MACE-MPA-0 (machine-learned potential) run on CsNa2Bi in Pmmn, No. 59, uniaxially strained by -1.5% along [010] finished: V/N = 41.3 Å^3/atom